Computed values

V replacing Se in isolated single-layer 2H-WSe2 by HSE06 hybrid DFT (remark: such sites, shapes and spins missed their lab check) -> distance from V to the nearest W atom, charge state q = +1 2.63 Å, net Bader charge of V in the +1 charge state 0.95 e, distance from V to the nearest W atom, charge state q = 0 2.62 Å, net Bader charge of V in the 0 charge state 0.89 e, distance from V to the nearest W atom, charge state q = -1 2.63 Å, net Bader charge of V in the -1 charge state 0.83 e